Q: What does r2SCAN give for KMg<sub>3</sub>AlSi<sub>3</sub>O<sub>12</sub>H<sub>2</sub> [P1]?
A: The Si 3p orbital occupancy per atom is 0.9, the occupied Si 3p band center relative to the valence band maximum is -4.66 eV, the O 2p orbital occupancy per atom is 5.3 and the occupied O 2p band center relative to the valence band maximum is -2.54 eV.

Q: What does r2SCAN give for Hf<sub>4</sub>Sc<sub>3</sub> [P6<sub>3</sub>/m]?
A: The Sc 3d orbital occupancy per atom is 1.8, the occupied Sc 3d band centre relative to E<sub>F</sub> is -0.96 eV, the Hf 5d orbital occupancy per atom is 3.1 and the occupied Hf 5d band centre relative to E<sub>F</sub> is -1.39 eV.

Task: estimate the r2SCAN result for Zn<sub>9</sub>Au<sub>2</sub>Sc<sub>3</sub> [Immm].
Answer: Sc 3d orbital occupancy per atom 2.2, occupied Sc 3d band centre relative to E<sub>F</sub> -1.66 eV, Au 5d orbital occupancy per atom 9.7, occupied Au 5d band centre relative to E<sub>F</sub> -5.26 eV, Zn 3d orbital occupancy per atom 10 and occupied Zn 3d band centre relative to E<sub>F</sub> -7.47 eV

Q: What does r2SCAN give for CuRh<sub>2</sub>Si [Fm-3m]?
A: The Rh 4d orbital occupancy per atom is 8.5, the occupied Rh 4d band centre relative to E<sub>F</sub> is -3.00 eV, the Cu 3d orbital occupancy per atom is 9.7, the occupied Cu 3d band centre relative to E<sub>F</sub> is -2.61 eV, the Si 3p orbital occupancy per atom is 2.7 and the occupied Si 3p band centre relative to E<sub>F</sub> is -4.85 eV.

Q: What does r2SCAN give for La12Fe6Sn [Im-3]?
A: The La 5d orbital occupancy per atom is 2.3, the occupied La 5d band centre relative to E<sub>F</sub> is -1.43 eV, the La 4f orbital occupancy per atom is 0.1, the occupied La 4f band centre relative to E<sub>F</sub> is -1.12 eV, the Fe 3d orbital occupancy per atom is 6.8 and the occupied Fe 3d band centre relative to E<sub>F</sub> is -2.22 eV.

Q: What does r2SCAN+rVV10 give for C<sub>14</sub>H<sub>28</sub>N<sub>2</sub>O<sub>8</sub> [P-1]?
A: The N 2p orbital occupancy per atom is 3.1 and the occupied N 2p band center relative to the valence band maximum is -6.37 eV.

Q: What does r2SCAN give for Li<sub>8</sub>Be<sub>5</sub>B<sub>6</sub>O<sub>18</sub> [P-1]?
A: The B 2p orbital occupancy per atom is 1.1, the occupied B 2p band center relative to the valence band maximum is -4.41 eV, the O 2p orbital occupancy per atom is 5.1 and the occupied O 2p band center relative to the valence band maximum is -2.72 eV.

Q: What does r2SCAN+rVV10 give for Sr(OH)<sub>2</sub>·H<sub>2</sub>O [Pmc2<sub>1</sub>]?
A: The O 2p orbital occupancy per atom is 5.1, the occupied O 2p band center relative to the valence band maximum is -2.06 eV, the H 1s orbital occupancy per atom is 0.3 and the occupied H 1s band center relative to the valence band maximum is -5.35 eV.

Q: What does r2SCAN+U+rVV10 give for NaPb2MnBr8 [P2/m]?
A: The Pb 6s orbital occupancy per atom is 1.9, the occupied Pb 6s band centre relative to E<sub>F</sub> is -6.63 eV, the Pb 6p orbital occupancy per atom is 1.4, the Mn 3d orbital occupancy per atom is 5.2, the occupied Mn 3d band centre relative to E<sub>F</sub> is -3.61 eV and the Br 4p orbital occupancy per atom is 5.5.

Q: What does r2SCAN+rVV10 give for C<sub>11</sub>H<sub>14</sub>N<sub>2</sub>O<sub>2</sub> [C2/c]?
A: The C 2p orbital occupancy per atom is 2.7, the occupied C 2p band center relative to the valence band maximum is -4.74 eV, the H 1s orbital occupancy per atom is 0.7, the occupied H 1s band center relative to the valence band maximum is -4.83 eV, the O 2p orbital occupancy per atom is 4.6 and the occupied O 2p band center relative to the valence band maximum is -3.37 eV.

Q: What does r2SCAN+rVV10 give for BeBaCl<sub>4</sub> [P2<sub>1</sub>/m]?
A: The Ba 5p orbital occupancy per atom is 6.0, the occupied Ba 5p band center relative to the valence band maximum is -10.54 eV, the Cl 3p orbital occupancy per atom is 5.6 and the occupied Cl 3p band center relative to the valence band maximum is -1.33 eV.

Q: What does r2SCAN give for Ba2Zn2Sn [Cmmm]?
A: The Sn 5p orbital occupancy per atom is 3.9 and the occupied Sn 5p band centre relative to E<sub>F</sub> is -1.30 eV.

Task: estimate the r2SCAN+rVV10 result for C<sub>4</sub>H<sub>12</sub>O<sub>3</sub>P<sub>2</sub> [C2/c].
Answer: O 2p orbital occupancy per atom 5.0 and occupied O 2p band center relative to the valence band maximum -2.18 eV

Q: What does r2SCAN give for Y2Rh2Al [Immm]?
A: The Y 4d orbital occupancy per atom is 1.9, the occupied Y 4d band centre relative to E<sub>F</sub> is -2.45 eV, the Rh 4d orbital occupancy per atom is 8.5, the occupied Rh 4d band centre relative to E<sub>F</sub> is -2.65 eV, the Al 3p orbital occupancy per atom is 2.1 and the occupied Al 3p band centre relative to E<sub>F</sub> is -3.01 eV.

Task: estimate the r2SCAN result for Pd<sub>4</sub>NiSr<sub>2</sub>Ge<sub>3</sub> [P-4m2].
Answer: Ge 4p orbital occupancy per atom 3.1 and occupied Ge 4p band centre relative to E<sub>F</sub> -3.06 eV

Task: estimate the r2SCAN+U result for V<sub>4</sub>CrFeO<sub>12</sub> [C2].
Answer: Fe 3d orbital occupancy per atom 5.6, occupied Fe 3d band center relative to the valence band maximum -6.87 eV, Cr 3d orbital occupancy per atom 4.0, occupied Cr 3d band center relative to the valence band maximum -2.81 eV, V 3d orbital occupancy per atom 2.9 and occupied V 3d band center relative to the valence band maximum -4.27 eV

Q: What does r2SCAN+rVV10 give for PaAcCa<sub>2</sub>Se<sub>6</sub> [R3]?
A: The Se 4p orbital occupancy per atom is 4.7 and the occupied Se 4p band center relative to the valence band maximum is -1.26 eV.

Task: estimate the r2SCAN result for PtNiY<sub>6</sub> [Pmc2<sub>1</sub>].
Answer: Y 4d orbital occupancy per atom 2.0, occupied Y 4d band centre relative to E<sub>F</sub> -1.37 eV, Ni 3d orbital occupancy per atom 8.9, occupied Ni 3d band centre relative to E<sub>F</sub> -2.01 eV, Pt 5d orbital occupancy per atom 8.9 and occupied Pt 5d band centre relative to E<sub>F</sub> -3.81 eV

Q: What does r2SCAN+rVV10 give for Al<sub>2</sub>Cu<sub>2</sub>Bi<sub>2</sub>S<sub>3</sub>Cl<sub>8</sub> [P6<sub>3</sub>/m]?
A: The Bi 6s orbital occupancy per atom is 1.9, the occupied Bi 6s band center relative to the valence band maximum is -11.12 eV, the Bi 6p orbital occupancy per atom is 2.1, the Cu 3d orbital occupancy per atom is 9.8, the occupied Cu 3d band center relative to the valence band maximum is -1.80 eV and the Al 3p orbital occupancy per atom is 1.5.

Task: estimate the r2SCAN result for Ga<sub>2</sub>Ru [Fddd].
Answer: Ru 4d orbital occupancy per atom 7.5, occupied Ru 4d band center relative to the valence band maximum -2.64 eV, Ga 4s orbital occupancy per atom 1.0, occupied Ga 4s band center relative to the valence band maximum -7.26 eV, Ga 4p orbital occupancy per atom 2.0 and occupied Ga 4p band center relative to the valence band maximum -4.62 eV

Q: What does r2SCAN give for Bi<sub>4</sub>Ni<sub>4</sub>Zr<sub>2</sub>Hf [I-42m]?
A: The Bi 6s orbital occupancy per atom is 1.7, the occupied Bi 6s band center relative to the valence band maximum is -11.25 eV, the Bi 6p orbital occupancy per atom is 3.7 and the occupied Bi 6p band center relative to the valence band maximum is -3.00 eV.

Q: What does r2SCAN give for ThCr2Si2-type Co<sub>2</sub>SrP<sub>2</sub> [I4/mmm]?
A: The Co 3d orbital occupancy per atom is 8.0, the occupied Co 3d band centre relative to E<sub>F</sub> is -2.34 eV, the P 3p orbital occupancy per atom is 4.0 and the occupied P 3p band centre relative to E<sub>F</sub> is -4.39 eV.

Q: What does r2SCAN+rVV10 give for YHCl<sub>2</sub> [P6<sub>3</sub>/mmc]?
A: The Y 4d orbital occupancy per atom is 1.8, the H 1s orbital occupancy per atom is 1.2, the occupied H 1s band center relative to the valence band maximum is -1.89 eV, the Cl 3p orbital occupancy per atom is 5.4 and the occupied Cl 3p band center relative to the valence band maximum is -2.30 eV.

Q: What does r2SCAN give for Fe5Ga [C2/m]?
A: The Fe 3d orbital occupancy per atom is 6.8, the occupied Fe 3d band centre relative to E<sub>F</sub> is -2.38 eV, the Ga 4s orbital occupancy per atom is 1.3, the occupied Ga 4s band centre relative to E<sub>F</sub> is -7.66 eV, the Ga 4p orbital occupancy per atom is 2.9 and the occupied Ga 4p band centre relative to E<sub>F</sub> is -3.87 eV.

Q: What does r2SCAN+rVV10 give for C<sub>14</sub>H<sub>14</sub>N<sub>4</sub>O<sub>2</sub> [P2<sub>1</sub>/c]?
A: The C 2p orbital occupancy per atom is 2.7, the occupied C 2p band center relative to the valence band maximum is -4.96 eV, the H 1s orbital occupancy per atom is 0.7, the occupied H 1s band center relative to the valence band maximum is -5.73 eV, the O 2p orbital occupancy per atom is 4.7 and the occupied O 2p band center relative to the valence band maximum is -2.50 eV.

Task: estimate the r2SCAN result for Ba<sub>5</sub>Ge<sub>2</sub>Bi [I4/mcm].
Answer: Bi 6s orbital occupancy per atom 1.9, occupied Bi 6s band centre relative to E<sub>F</sub> -10.52 eV, Bi 6p orbital occupancy per atom 4.9 and occupied Bi 6p band centre relative to E<sub>F</sub> -2.08 eV

Task: estimate the r2SCAN result for Zr<sub>4</sub>CAs<sub>2</sub>N [P-3m1].
Answer: As 4p orbital occupancy per atom 3.8, occupied As 4p band centre relative to E<sub>F</sub> -2.97 eV, N 2p orbital occupancy per atom 4.1 and occupied N 2p band centre relative to E<sub>F</sub> -4.85 eV

Task: estimate the r2SCAN result for ordered Sn<sub>0.5</sub>Ge<sub>0.25</sub>Si<sub>0.25</sub> [I-42d].
Answer: Sn 5s orbital occupancy per atom 1.3, occupied Sn 5s band center relative to the valence band maximum -8.07 eV, Sn 5p orbital occupancy per atom 2.5, occupied Sn 5p band center relative to the valence band maximum -3.54 eV, Ge 4s orbital occupancy per atom 1.4 and occupied Ge 4s band center relative to the valence band maximum -9.00 eV

Task: estimate the r2SCAN result for ZnIr<sub>2</sub>NiSc<sub>4</sub> [R-3m].
Answer: Sc 3d orbital occupancy per atom 1.9, occupied Sc 3d band centre relative to E<sub>F</sub> -2.52 eV, Ni 3d orbital occupancy per atom 8.9, occupied Ni 3d band centre relative to E<sub>F</sub> -2.01 eV, Ir 5d orbital occupancy per atom 8.1 and occupied Ir 5d band centre relative to E<sub>F</sub> -3.07 eV

Task: estimate the r2SCAN+rVV10 result for C<sub>14</sub>H<sub>9</sub>LaN<sub>2</sub>O<sub>10</sub> [P-1].
Answer: La 4f orbital occupancy per atom 0.2, occupied La 4f band center relative to the valence band maximum -2.04 eV, C 2p orbital occupancy per atom 2.4, occupied C 2p band center relative to the valence band maximum -5.07 eV, O 2p orbital occupancy per atom 4.7 and occupied O 2p band center relative to the valence band maximum -2.95 eV

Task: estimate the r2SCAN+U result for CrCuAsO<sub>6</sub> [P4<sub>2</sub>nm].
Answer: Cu 3d orbital occupancy per atom 8.9, occupied Cu 3d band center relative to the valence band maximum -5.31 eV, Cr 3d orbital occupancy per atom 3.9, occupied Cr 3d band center relative to the valence band maximum -3.40 eV, As 4s orbital occupancy per atom 0.6 and occupied As 4s band center relative to the valence band maximum -10.30 eV

Q: What does r2SCAN+U give for MnSn3(PO4)4 [Pm]?
A: The P 3p orbital occupancy per atom is 1.1, the occupied P 3p band center relative to the valence band maximum is -7.14 eV, the O 2p orbital occupancy per atom is 5.0 and the occupied O 2p band center relative to the valence band maximum is -5.00 eV.